When Co2Ga2SiO8 (space group C2/m) is calculated with PBE+U, the formation energy from the elements is -2.03 eV per atom.

When ordered Hg0.5Zn0.5Te (space group R3m, rhombohedral) ((0001) biaxial strain, ε∥ = +2.4%, ε⊥ = 0) is calculated with GGA-PBE, the calculated band gap is 0.00 eV.

We ran GGA-PBE on PdNiGe2 (space group P2_1/m, monoclinic) and found that its formation energy from the elements is -0.36 eV per atom.

When Ga2PAs (space group P3m1) (on the lattice of Al2PAs) is calculated with GGA-PBEsol, the mean nearest-neighbour distance is 2.393 Å and the average distance from the Ga site to its 4 nearest neighbors is 2.414 Å.

We ran revPBE on RbInZr2O6 (space group I-42m, tetragonal) and found that its average volume per atom is 14.1 A^3/atom.

We ran PET-OMAD-S (machine-learned potential) on Nb3Ag (space group P2/m, monoclinic) (remark: without LO-TO splitting) and found that its highest optical phonon frequency at Γ is 201 1/cm.

We ran GGA-PBE on a two-dimensional (2D) nanosheet of CdTiCl6 (both in-plane lattice constants changed by +1.6%) and found that its calculated band gap is 2.06 eV.

When ordered Hf0.5Ti0.5TaNbC3 (space group P3m1, trigonal) (+2.4% axial strain in the [0001] direction) is calculated with PET-OMat-S (machine-learned potential), the average volume per atom is 11.5 A^3/atom.

In experiments on unstrained SiC (cubic, F-43m), the smallest direct gap is 6.0 eV (300 K). When 8H-SiC (space group P63mc) (-3% uniaxial strain along [0001]) is calculated with DFT-LDA, the calculated minimum direct energy gap is 2.802 eV.

When NaHgAs (space group P4/nmm) is calculated with SevenNet-0 (machine-learned potential) (remark: doubtful: it relaxed to a cell whose proportions differ from the given one's by over 8%), the average volume per atom is 26.0 A^3/atom.

We ran GGA-PBEsol on ordered Zr0.25Ti0.75O2 (space group P2/m, monoclinic) ((100) biaxial strain, ε = +3%) and found that its harmonic average of the effective mass of holes over crystal directions is 2.346 m0.

We ran r²SCAN on BaSrSnPbO6 (space group Pmm2, orthorhombic) (remark: doubtful) and found that its formation energy from the elements is -2.15 eV per atom.

When CuIn2Al3O8 (space group Cm, monoclinic) ((001) biaxial strain, ε = +1.6%) is calculated with DFT-LDA (remark: doubtful), the electronic DOS in a window of about ±0.4 eV centered on the Fermi energy is 0.106 states/eV per atom.

When AuMnAs (space group P4/nmm, tetragonal) (lattice fixed to that of CuMnAs) is calculated with GGA-PBE, the maximum local spin moment is 3.090 μ_B.

We ran PW91 on a two-dimensional (2D) nanosheet of NbMoS4 (-0.75% in-plane uniaxial strain perpendicular to the shortest lattice vector) and found that its electronic DOS in a window of about ±0.2 eV centered on the Fermi energy is 0.491 states/eV per atom.

We ran SevenNet-l3i5 (machine-learned potential) on TiGe2O6 (space group C2, monoclinic) ((010) biaxial strain, ε = -2%) and found that its average volume per atom is 15.8 A^3/atom.